DFT results

## tetragonal Sr₂Co₂NiSi₅ (P4mm)
r²SCAN results
shear elastic modulus: 57 GPa
Young's modulus: 138 GPa

## CrBO3 (R-3c)
r2SCAN+U results
shear elastic modulus: 125 GPa
Young's modulus: 314 GPa